Calculated properties

Task: estimate the HSE06 hybrid DFT result for a complex of a substitutional Sc impurity at the Hf site and an O monovacancy in HfO₂ (space group Pca2₁, No. 29) (remark: the host may rearrange around Sc_Hf(+1)).
Answer: binding energy of the complex (energy released on pairing) for Fermi level at the host's own trapped hole's level 0.29 eV